DFT results

- Na3HF2 (Immm): RPA@r2SCAN E_f -2.07 eV/atom
- Cs2Rb2AuI3 (#65): DFT-PBEsol E_f -1.27 eV/atom
- CdAs2 (#164): RPA@r2SCAN (remark: doubtful: it includes the strain energy of another functional's geometry) E_f 0.11 eV/atom [observed: CdAs2 (tetragonal, I4122): formation enthalpy = -17.5 kJ/mol (298 K)]
- NbTi2SiC4 (#156): DFT-HSE06 E_f -0.15 eV/atom
- YAsO3 (#160): DFT (LDA) E_f -2.66 eV/atom
- SnS2 (#140): PET-OMat-S (machine-learned potential) E_f -0.19 eV/atom [observed: SnS2 (P-3m1): formation enthalpy = -167.4 kJ/mol, or -0.5783 eV/atom (298 K)]
- Ni2Sn (P4/nmm): vdW-DF-cx (remark: doubtful: it includes the strain energy of another functional's geometry) E_f -0.12 eV/atom
- Ge5SiN8 (#166): PET-MAD-S 1.6 (machine-learned potential) E_f -0.25 eV/atom
- ZnCd4SSe4 (#44): DFT-HSE06 (remark: doubtful: it includes the strain energy of another functional's geometry) E_f -0.76 eV/atom
- Al3AsSb2 (#156): PET-OMAD-S (machine-learned potential) E_f -0.19 eV/atom
- FeAsTe (#14): MACE-MPA-0 (machine-learned potential) E_f -0.23 eV/atom
- LaAsO3 (#160): AM05 (remark: doubtful: it includes the strain energy of another functional's geometry) E_f -2.29 eV/atom
- CsRbAu2Cl2F4 (#8): AM05 (remark: doubtful: it includes the strain energy of another functional's geometry) E_f -1.49 eV/atom
- MgCd2Zn3Te6 (#156): DFT-HSE06 E_f -0.67 eV/atom
- Ni2Si (#225): DFT-HSE06 (remark: doubtful: it includes the strain energy of another functional's geometry) E_f -0.38 eV/atom [observed: Ni2Si (Pnma): formation enthalpy = -33.5 kcal/mol (298 K, listed as formation energy)]
- Ag2B2Te3Se (#5): DFT-HSE06 E_f 0.04 eV/atom
- Sn2Pb3S3Se2 (R-3m): PET-MAD-S 1.6 (machine-learned potential) E_f -0.58 eV/atom
- PdNiGe (P4/nmm): RPA@r2SCAN E_f -0.44 eV/atom
- CsNaCd2P2 (#164): TM (remark: doubtful: it relaxed to a cell whose proportions differ from the given one's by over 8%) E_f -0.29 eV/atom
- MoPt2-type CrNi2: DFT-r2SCAN E_f 0.11 eV/atom
- FeNbF6 (#225): DFT-r2SCAN E_f -2.90 eV/atom
- ScTaAg8 (#83): DFT-HSE06 E_f 0.10 eV/atom
- SbSF (Pnma): SCAN+rVV10 E_f -1.24 eV/atom
- Hf2CdC (#160): PET-OMAD-S (machine-learned potential) E_f -0.61 eV/atom